According to LAK on r²SCAN geometries, an In atom (bonded to 6 O; 3.89 Å from the defect) at interstitial H (charge -1; as H on metal; nearest metals In at 1.7 Å, Ga at 2.6 Å, In at 2.7 Å, Ga at 2.8 Å and Zn at 2.8 Å) in a-In–Ga–Zn–O with cation ratio In:Ga:Zn = 1:4:1 (remark: such values missed their lab check, which had only other elements; a learned potential made the glass; usually not the lowest form at this charge; the sign means little, as η is near 1) has a ¹¹⁵In nuclear quadrupole coupling constant (C_Q) of 226 MHz.
According to r²SCAN+rVV10, an O atom (bonded to C, and to 2 W of the surface; one of 2 alike) of intact adsorbed W(CO)6 on bare W(110) (coverage 0.88 per nm²) (remark: partly dissociated, with a bond stretched by over 18%; at best metastable, as a reacted form is lower) has an interatomic distance between bonded O and C atoms of 1.38 Å, a minimum O–W bond distance to the substrate of 2.10 Å, a largest O(adsorbate)–W(surface) bond distance of 2.37 Å and a vertical offset Δz from the highest non-H atom of the pre-adsorption surface of 1.8 Å.
At the r²SCAN-D4/SMD//B3LYP-D4 level, Si nitride Si-N bond cleavage by HF2⁻ (Si(OH)3-NHSiH3 cluster, aqueous phase) (4 additional explicit water molecules, 1 M etchant, associative mechanism) (remark: this method missed its lab check) shows a Gibbs energy ΔG of the post-reactive complex relative to the reactants at infinite separation (25 °C) of -45.7 kJ/mol.
At the hybrid DFT (HSE06) level, a phosphorus substitutional on oxygen in ZrHfO4 [No. 2] (ordered alloy, Wyckoff position 2i with 1 Hf, 2 Zr and 1 O neighbors at an average distance of 2.20 Å, chemical potentials of the pure elements) (remark: an unsure finite-size correction; not checked against measurements) shows a ΔEf(q = +7) with the Fermi energy at the VBM of -10.68 eV.
According to ωB97M-V//r²SCAN+rVV10, atomic N adsorbed on InP(100)-(2×2), ending in P dimers with one H each (coverage 0.72 per nm², reacted: NH (with H from the surface, on In and P)) (remark: not checked against measurements; other products may be lower) has a reactive chemisorption energy, gas-phase reference (negative = exothermic) of -4.03 eV.
According to DFT (r2SCAN), a free-standing 1.16 nm thick (111) film of TaC [No. 225] (9-layer slab, Ta-terminated on both sides) (remark: this method missed its lab check on elements' work functions) has a workfunction ϕ of 4.80 eV.
At the DD-RSH-CAM level, a cadmium substitutional on yttrium in yttrium aluminum garnet (Al5Y3O12) (remark: this charge state isn't settled) shows a nearest-neighbour distance dNN of Cd (neighbour: O), charge +3 of 2.27 Å, a cadmium displacement from the lattice site in the +3 charge state of 0.31 Å, a nearest-neighbour distance dNN of Cd (neighbour: O), charge +2 of 2.22 Å and a cadmium displacement from the lattice site in the +2 charge state of 0.32 Å.
At the PW6B95-D3(BJ)//ωB97X-D3(BJ) level, the entrance-channel complex of the gas-phase InF3 + Si2Cl6 → In(SiCl3)F2 + SiCl3F silylation (2S+1 = 1) (remark: not checked against measurements) shows a 298 K enthalpy referenced to the isolated reactants of -57.4 kJ/mol.
At the r²SCAN ΔSCF on HSE06 geometries level, an added O atom (bonded to 4 Hf at 2.13 to 2.39 Å; 1.7 Å into the amorphous HfO2 from the interface) at interstitial O (charge +2; 1.8 Å into the amorphous HfO2 from the interface) in a stack of HfO2 on SiO2 (both amorphous) (remark: atoms' shifts narrowly missed their lab check; one small model of the interface; includes a wider rearrangement of the stack; atoms move off their sites) shows a ΔBE(O 1s) vs. the interior mean of defect-free amorphous HfO2 of 0.88 eV.
At the hybrid DFT (HSE06) level, a pair made of a fluorine substitutional on oxygen and a titanium substitutional on zirconium in m-ZrO2 (charge 0, spin 1/2, on the O site with 3 Zr at a mean 2.09 Å, about C1 symmetry, nucleus: O with 1 Ti at 2.08 Å and 3 Zr at 2.14 to 2.24 Å, 2.08 Å from the atom with the most spin) shows a smallest-magnitude principal value of the ¹⁷O hyperfine tensor of 4.36 MHz, an intermediate-magnitude principal value of the ¹⁷O hyperfine tensor of -4.44 MHz, a principal component of A(¹⁷O) with the largest absolute value of 5.63 MHz and a core spin-polarisation contribution to A_iso(¹⁷O) of 0.84 MHz.
At the RPBE//r²SCAN+rVV10 level, the reaction SiH3* → SiH2* + H* (decomposition of an adsorbed fragment; the group's H moves to a surface Ga atom that is three or more bonds from its site, and its Si atom bonds to a surface N atom that is two bonds from its site) at two bonded surface atoms (Ga-H and N-SiH3) on otherwise uncovered (10-10) surface of GaN (slab model with a 1.32 nm² lateral cell) (remark: r2SCAN+rVV10 missed its lab check on barriers) shows a forward reaction barrier, Ea,fwd of 1.18 eV and a reverse barrier of 0.59 eV.
According to r²SCAN on r²SCAN+rVV10 geometries, a surface O atom (bonded to H and Si, and to Mo of the adsorbate; donating an H bond to O; 0.3 Å below the adsorbate-free surface's top heavy atom) beside intact adsorbed MoCl5 on α-cristobalite SiO2(101) with 4.9 single silanols per nm² (coverage 0.61 per nm²) has a Bader atomic charge q(O) in the electronic ground state of -1.48 e and a q_Bader(O) with the core hole (hole charge included) of -0.94 e.
According to HSE06 on r²SCAN geometries, an In atom (bonded to 5 O; 3.25 Å from the defect) at an O vacancy holding one H (charge +1; as H on metal; the missing O was bonded to 1 In and 2 Zn; nearest metals Zn at 1.9 Å, Zn at 2.0 Å, In at 2.1 Å, In at 3.3 Å and Ga at 3.4 Å) in amorphous In-Ga-Zn oxide (In:Ga:Zn = 3:1:2) (remark: such values missed their lab check, which had only other elements; a learned potential made the glass) has a ¹¹⁵In nuclear quadrupole coupling constant (C_Q) of -194 MHz.
At the LAK on r²SCAN geometries level, an O atom (bonded to 2 In and 2 Zn; 3.89 Å from the defect) at interstitial H (charge -1; as a hydroxyl; nearest metals In at 2.5 Å, In at 2.6 Å, In at 2.8 Å, In at 2.9 Å and In at 3.3 Å) in amorphous In-Zn-O with In:Zn = 1:2 (remark: such values missed their lab check; a learned potential made the glass; metals trap two of the electrons, and in HSE06 such forms are almost never as stable as charge +1; includes a lasting rearrangement of the glass; the sign means little, as η is near 1) shows an electric quadrupole coupling constant C_Q of the O-17 nucleus of 1.14 MHz.
At the harmonic transition-state theory on r²SCAN+rVV10//rev-vdW-DF2 level, the reaction ZrCpCl3* + Al(CH3)2* → ZrCpCl2* + Al(CH3)2Cl* on Al-terminated D023-ZrAl3(110) (remark: the same calculation in rev-vdW-DF2 missed its lab check on barriers; the barrier may be too low, as DFT didn't follow the whole path) shows a log10(kf/s⁻¹) at 200 °C, per site at unit coverages of 9.9, a log10(kf/s⁻¹) at 300 °C, per site at unit coverages of 10.3, a log10(kf/s⁻¹) at 400 °C, per site at unit coverages of 10.5 and a lg(k_rev/s⁻¹) at 300 °C, site-normalised, unit coverages of 5.5.
At the rev-vdW-DF2 level, Rh substituting for one Ru atom at a depth of 0.7 Å in Ru(10-10) shows a height h of Rh above the top atoms of the bare surface of -0.64 Å, a shift of Rh from its lattice site of 0.04 Å, a closest rhodium–ruthenium contact distance of 2.63 Å, a Bader charge on Rh of -0.23 e and a greatest distance moved by a host atom of 0.03 Å.